Computed values

SrRuIrSi2 (I-4m2, #119) | DFT-PBEsol | volume 17.6 Å³ per atom
CrTiWN3 (P3m1, #156), neutral chromium-on-tungsten antisite (Cr_W), 24-atom cell, from the pure elements | DFT-PBEsol | defect formation enthalpy ΔHf -0.30 eV
RuI3 (P-31m, #162) | DFT-r2SCAN | density of electronic states g(E) within roughly 0.2 eV on either side of the Fermi level 0.812 states/eV per atom | spin polarization near EF -75.79 % | largest local magnetic moment (spin contribution) 0.638 Bohr magnetons
HfZrN (P2/m, #10) | DFT (LDA) (remark: doubtful: it includes the strain energy of another functional's geometry) | formation energy referenced to the P-3m1 phases of Hf2N and Zr2N 0.589 meV per atom
Zr4NbC4 (I4/m, #87), substitutional hafnium impurity at the zirconium site (Hf_Zr), 1 in 16 | DFT-r2SCAN | density of electronic states g(E) within roughly 0.4 eV on either side of the Fermi level 0.401 states/eV per atom
Tl2PtCl6 (Fm-3m, #225), (1 1 1) slab, 22.4 Å film | DFT-HSE06 | CBM depth below vacuum 4.59 eV
ZrSSe (Pmn21), neutral Se vacancy (site 2 of 2), 24-atom cell, from the pure elements | HSE06+D3(BJ) (remark: doubtful: it includes the strain energy of another functional's geometry) | defect formation enthalpy ΔHf 4.19 eV
GaAl3P4 (Pmm2, #25), substitutional mercury impurity at the aluminum site (Hg_Al) (site 1 of 2), 1 in 12 | DFT-r2SCAN | theoretical max. energy gap near EF 1.793 eV | theoretical E_LUMO − E_HOMO 0.000 eV
MgAgSn (F-43m), neutral Mg-on-Ag antisite, 24-atom cell, from the pure elements | BEEF-vdW | defect formation enthalpy ΔHf 0.44 eV
YFe6Ga6 (Immm, #71), neutral iron-on-gallium antisite (Fe_Ga) (site 2 of 3), 26-atom cell | SOGGA | density of electronic states g(E) within roughly 0.4 eV on either side of the Fermi level 0.635 states/eV per atom | spin polarization near EF -26.62 % | total spin magnetic moment of the cell 23.86 Bohr magnetons | largest local magnetic moment (spin contribution) 2.623 Bohr magnetons
HgGa4Sb4Te (R3m, #160), (11-20) slab, 8.7 Å film | DFT-HSE06 | theoretical Eg 1.18 eV
Zr3O2, (10-11) film, about 12 Å thick, with Sn for the outermost Zr | DFT-PBEsol | work function φ 3.71 eV